At the r²SCAN+rVV10 level, tetrakis(tert-butoxo)hafnium adsorbed on a full inhibitor layer of trimethoxy(propyl)silane (bound by Si(nPr)(OMe)3 → SiC6H15O3* + ½ H2; 1.9 per nm²) on Ru (0001), bare (cell footprint 1.57 nm²) (remark: not checked against measurements) shows an energy change on adsorption of the intact molecule (negative if bound) of -1.01 eV. According to r²SCAN+rVV10, HfCl4 adsorbed on TiN(111), with a full layer of O in the places of the next N, and H on one O in three (0.93 nm² cell) (remark: not checked against measurements; includes a surface proton's move) has an energy change on adsorption of the intact molecule (negative if bound) of -1.36 eV.